Q: What does RPBE ΔSCF on r2SCAN+rVV10 geometries give for a surface Co atom (bonded to H and 9 Co; level with the adsorbate-free surface's top heavy atom; one of 4 alike) beside the adsorbed product of the step H2 → H* + H* (H2 dissociates at a bond to H) on bare Co(0001) slab (at a coverage of 1.19/nm²) (remark: the product may have lower forms; about the mean of a spin-split line)?
A: The Co 2p3/2 core-level shift with respect to the substrate line is -0.14 eV.